At the PBEsol level, Zr_Ca in As₂CaNi₂Y [P3̄m1] (1/4 substitution) shows a substitution energy of 0.1 eV. According to r2SCAN+rVV10+SOC, Ge substituting for In (6-fold site) in In2BiSe4 [Imma] (1 in 8) (remark: doubtful: it includes the strain energy of another functional's geometry) has a substitution energy of 0.8 eV.